First-principles data

compound & space group & case & functional & result & lab value \\
\hline
scandium tantalum oxide Sc$_{3}$TaO$_{7}$ & C2/m & temperature: 300 & DFT-HSE06 & share of the heat-carrying phonons' scattering that is by four-phonon collisions at 300 K by the Boltzmann equation in HSE06 6.8 %; free path beyond which half of the heat is carried at 300 K by the Boltzmann equation in HSE06 39.3 nm & - \\
lithium iron silicide LiFeSi$_{2}$ & Fm$\bar{3}$m & - & DFT-r2SCAN & calculated band gap 0.00 eV & - \\
Pd$_{2}$Ga intermetallic & Pnma & (013) face & DFT-r2SCAN & work function 4.73 eV & - \\
GeSeS & P2$_{1}$/c & - & vdW-DF-cx & density 4.01 g/cm³; energy above competing phases 13 meV/atom & GeSeS (α): density 4 g/cm³ \\
strontium iron oxide SrFe$_{2}$O$_{4}$ & P2$_{1}$ & temperature: 300 & Boltzmann equation in PET-OMat, on a structure that the potential relaxed and DFT didn't & share of the lattice thermal conductivity that is tunnelling between modes at 300 K by the Boltzmann equation in a learned potential 34.37 %; share of the heat-carrying phonons' scattering that is by four-phonon collisions at 300 K by the Boltzmann equation in a learned potential 12.3 %; free path beyond which half of the heat is carried at 300 K by the Boltzmann equation in a learned potential 15.4 nm; lattice thermal conductivity along a at 300 K by the Boltzmann equation in a learned potential 1.39 W/(m K); lattice thermal conductivity along b at 300 K by the Boltzmann equation in a learned potential 1.14 W/(m K); lattice thermal conductivity along c at 300 K by the Boltzmann equation in a learned potential 1.47 W/(m K) & - \\
inverse trirutile Cr$_{2}$WO$_{6}$ & - & (100) face & r²SCAN+U & surface energy 1.55 J/m2 & - \\
ordered MoTe$_{1.5}$Se$_{0.5}$ & P6$_{3}$/mmc & temperature: 300 & r²SCAN+rVV10 & lattice thermal conductivity along c at 300 K by the Boltzmann equation in r2SCAN 2.08 W/(m K) & - \\
lithium indium sulfide LiInS$_{2}$ & Fd$\bar{3}$m & - & DFT-r2SCAN & magnetic moment 0.00 μB/atom & - \\
BeB$_{2}$S$_{4}$ & I$\bar{4}$ & - & DFT-PBEsol & shear modulus 75 GPa; Young's modulus 178 GPa & - \\
zinc platinum oxide ZnPt$_{3}$O$_{7}$ & P6$_{3}$ & - & DFT-r2SCAN & volume 11.9 Å³/atom & - \\
NaBaTiTaO6 & R3m & - & G₀W₀@r²SCAN & calculated excess of the least direct gap over the band gap by G0W0, before the exciton 0.00 eV & - \\
CaCu3V4O12 & R-3 & double counting: fixed, kelvin: 600 & r²SCAN+DMFT at 600 K with a fixed double counting & magnetic ions' share of the states at the poorer edge of the gap by DMFT, taken as 0 if there is no gap or a wide band sets it 0.00 % & - \\
magnesium zinc selenide Mg$_{2}$ZnSe$_{6}$ & P2$_{1}$/c & - & DFT-HSE06 & calculated least direct gap 2.28 eV & - \\
lithium copper silicide Li$_{2}$CuSi$_{2}$ & I4$_{1}$/amd & - & DFT-PBEsol & volume 13.5 Å³/atom & - \\
calcium palladium silicide Ca$_{6}$PdSi$_{2}$ & P$\bar{6}$2m & start: r²SCAN & G₀W₀@r²SCAN & lifetime of electrons at 2 eV by G0W0 4.2 fs; inelastic mean free path of electrons at 2 eV by G0W0 0.8 nm; lifetime of holes at 2 eV by G0W0 2.0 fs; inelastic mean free path of holes at 2 eV by G0W0 0.5 nm; inelastic mean free path of electrons at 5 eV by G0W0 0.2 nm & - \\
tantalum iridium indium antimonide Ta$_{3}$Ir$_{4}$In$_{2}$Sb$_{3}$ & P$\bar{4}$3m & - & a fit to the RPA's screening (on r²SCAN's bands) & inverse range of the screening 1.39 Å⁻¹ & - \\